DFT results

At the PBEsol level, YSc3In2N6 (space group Pmmm) shows an electron effective mass of 0.27 electron masses.
At the PBEsol level, Cs3As2I9 (space group No. 164) shows an electron effective mass of 0.20 electron masses.
According to PBE+U, BaSrZrTiO6 (space group No. 216) has an electron effective mass of 0.67 electron masses.
According to LDA, a sheet of CrPS4 (space group C2/m) (1 layer) (remark: doubtful: the result may have an error that comes from the set-up or the analysis) has an electron effective mass of 0.64 electron masses.
At the r2SCAN level, YScInN3 (space group No. 44) shows an electron effective mass of 0.42 electron masses.
According to WC, AlNbAs2Br2 (space group No. 6) (remark: doubtful: the gap is so narrow that the bands may be inverted) has an electron effective mass of 0.49 electron masses.
According to PBEsol, In3Al2GaN6 (space group Cm) has an electron effective mass of 0.10 electron masses.
At the optB88-vdW level, K6Au2Si3Ge5 (space group No. 6) shows an electron effective mass of 0.81 electron masses.